Computed values

Task: estimate the r²SCAN result for LaMgGeSi [I41/amd].
Answer: resistivity × MFP, worst axis 59.0 ×10⁻¹⁶ Ω m²

Task: estimate the r²SCAN result for Y3In2Ga2 [C2/m].
Answer: J_s 0.032 T and P(E_F) -16 %

Q: What does r2SCAN+rVV10 give for triclinic C14H20N2NiO8S2 [#2]?
A: The N 2p electron count per atom (filled states) is 3.6, the band center ε_2p − E_VBM of occupied N states is -5.22 eV, the H 1s electron count per atom (filled states) is 0.5, the band center ε_1s − E_VBM of occupied H states is -6.93 eV, the Ni 3d electron count per atom (filled states) is 8.3 and the band center ε_3d − E_VBM of occupied Ni states is -1.44 eV.

Q: What does r²SCAN give for tetragonal AlZr2Hf [#123] (remark: metallic, and in good metals electrons carry most of the heat)?
A: The electronic heat conductivity λ_e at 300 K by the Wiedemann–Franz–Lorenz law is 20 W/(m K), the ratio of bulk modulus to shear modulus is 1.99, the longitudinal speed of sound is 4.78 km s⁻¹, the v_t is 2.62 km s⁻¹, the mean sound velocity v_m is 2.93 km s⁻¹, the Θ_D is 314 K and the κ_min is 0.73 W/(m K).

Q: What does r²SCAN give for tetragonal IrMoHf2 [#123]?
A: The unscreened Drude plasma frequency ħω_p is 4.72 eV, the minimum unscreened ħω_p over polarizations is 4.15 eV, the position of the lowest plasmon resonance is 13.91 eV, the plasmonic figure of merit −ε′/ε″ at 633 nm is 0.13, the solar absorptance α_s (opaque) is 40 % and the visible light transmission (VLT) through a 10 nm film is 27 %.

Q: What does r2SCAN+rVV10 give for monoclinic TlCs3Cl6 [#14]?
A: The band center ε_3p − E_VBM of occupied Cl states is -0.69 eV.

Task: estimate the r²SCAN result for monoclinic ZnPt3Rh4 [#12].
Answer: D(E_F) with spin-orbit interaction 1.19 per eV per atom and spin-orbit-corrected cohesive energy E_coh 4.87 eV/atom

Q: What does r2SCAN+rVV10 give for monoclinic PaSr2Na3S6 [#12]?
A: The formation energy per atom is -1.96 eV/atom.

Task: estimate the r²SCAN result for orthorhombic ZnRh5Mg6 [#71].
Answer: Rh 4d electron count per atom (filled states) 8.9, rhodium 4d band centre (filled states only, Fermi level at zero) -1.87 eV, Zn 3d electron count per atom (filled states) 10 and zinc 3d band centre (filled states only, Fermi level at zero) -7.43 eV

Q: What does r²SCAN give for monoclinic Zn5Ag2Ba5 [#12]?
A: The mean net atomic charge of Ba from Bader analysis is 1.11 e, the mean net atomic charge of Ag from Bader analysis is -0.88 e and the mean net atomic charge of Zn from Bader analysis is -0.76 e.

Q: What does r2SCAN+rVV10 give for monoclinic TmTb2Rb3Te6 [#12]?
A: The atomic volume is 36.5 Å^3/atom.

Q: What does r²SCAN give for Ag2CdTiS4 [I-42m]?
A: The m*_DOS (electrons) is 1.3 m0, the conduction band effective density of states N_c at 300 K is 3.6e+19 cm^-3, the energy difference between the first and second conduction bands is 0.47 eV, the m_h* is 1.5 m0, the DOS effective mass m*_DOS (holes) is 3.5 m0 and the effective density of states for holes at T = 300 K is 1.6e+20 cm^-3.

Q: What does r²SCAN give for Ni5Pt6 [P2/m]?
A: The unscreened plasma frequency is 5.42 eV, the root-mean-square Fermi velocity is 4.21 ×10⁵ m/s, the ρ·λ is 8.83 ×10⁻¹⁶ Ω m², the lowest plasma frequency ω_p is 4.46 eV, the max. plasma freq. is 5.88 eV and the ρ_0λ along the best axis is 7.34 ×10⁻¹⁶ Ω m².

Task: estimate the r2SCAN+U shifted to the HSE06 gap result for tetragonal VScLiF6 [#102].
Answer: refractive index in the long-wavelength limit 1.52, electronic contribution to the dielectric constant 2.31, real part of the complex refractive index at 589 nm 1.54, Δn(λ → ∞) 0.033, double refraction for 589 nm light 0.036 and V-number 38

Task: estimate the r²SCAN result for hexagonal Pd6Ge2Sb [#189].
Answer: stiffness coefficient c11 218 GPa, stiffness coefficient c12 147 GPa, stiffness coefficient c13 138 GPa, stiffness coefficient c33 139 GPa and stiffness coefficient c44 65.0 GPa

Task: estimate the r²SCAN result for rhombohedral Ni8TiY3 [#160].
Answer: d_NN(Ni–Ni) 2.42 angstrom, nearest-neighbour bond length d(Ti–Ni) 2.77 angstrom and nearest-neighbour bond length d(Y–Ni) 2.79 angstrom